When Ga2Al2P3As in #25 is calculated with LDA+SOC (remark: doubtful: it includes the strain energy of another functional's geometry), the formation energy is -0.47 eV per atom.
We ran rev-vdW-DF2 on Ta3NbSe8 in #166 (remark: doubtful: it includes the strain energy of another functional's geometry) and found that its energy of mixing from TaSe2 and NbSe2 in the R-3m structure is -1.377 meV/atom.
We ran DFT (PBEsol) on W4Pt in #166 and found that its lowest optical phonon at the zone centre (negative if imaginary) is 82.50 cm⁻¹, its resistivity from phonons at 300 K (in the basal plane) is 55.93 μΩ cm, its resistivity from phonons at 300 K (along c) is 31.77 μΩ cm, its electron-phonon coupling constant λ is 0.854 and its electrons' mean free path at 300 K is 2.426 nm.
We ran r2SCAN+D3(BJ) on LuAgSSe in #166 ((11-20) biaxial strain, ε∥ = +3%, ε⊥ = 0) and found that its energy relative to the unstrained cell is 18.00 meV/atom and its mean in-plane stress, positive in tension is 4.053 GPa.
When AlB3N3Sb in #8 is calculated with PET-OMat-S (machine-learned potential), the formation energy is -0.39 eV per atom.
We ran DFT (r2SCAN) on Sc2Te3 (scandium sesquitelluride) in #15 and found that its shortest distance from Te to its first shell of neighbours is 2.896 Å and its longest distance from Te to its first shell of neighbours is 2.957 Å.
We ran DFT (r2SCAN) on CdWN2 in #186 (same cell size and shape as ZnWN2) (remark: without LO-TO splitting) and found that its highest zone-center phonon frequency is 1003 cm⁻¹.
We ran EAM (force field) on Ta5Mo2 in #166 and found that its shear modulus (Hill average) is 79.66 GPa, its Young's modulus (Hill average) is 211.8 GPa, its elastic constant C11 is 322.0 GPa, its elastic constant C12 is 156.7 GPa, its elastic constant C13 is 142.1 GPa and its elastic constant C33 is 333.2 GPa.
When NaLiTe in P-62m is calculated with MACE-MPA-0 (machine-learned potential), the formation energy is -1.00 eV per atom.
Measurements on TaB2 (P6/mmm) find a formation enthalpy of -50 kcal/mol (298 K). We ran r2SCAN+rVV10 on TaB2 in R-3m and found that its formation energy is -0.35 eV per atom.
We ran DFT (r2SCAN) on VTiSi in #129 and found that its resistivity times mean free path, ρλ (along c) is 19.50 10⁻¹⁶ Ω m².
We ran DFT (r2SCAN) on La6MnZnN2 in I4/mmm (-2.4% biaxial strain in the (110) plane) (remark: doubtful) and found that its energy relative to the unstrained cell is 7.717 meV/atom and its mean in-plane stress, positive in tension is -2.006 GPa.
We ran PBEsol+SOC on CoNiAg4 in #123 and found that its net magnetic moment is 0.29 μB per atom.
We ran hybrid DFT (HSE06) on AlGaAsSb in #160 and found that its calculated band gap is 0.17 eV.
We ran HISS on In4SSeTe4 in Pm (on the lattice of Sb4SSeTe4) and found that its calculated band gap is 0.44 eV.
We ran DFT (r2SCAN) on Hf2GaO in #160 (same cell size and shape as Ti2GaO) and found that its mean distance to the nearest neighbour is 2.309 Å and its mean distance from the Hf site to its 3 nearest neighbours is 2.192 Å.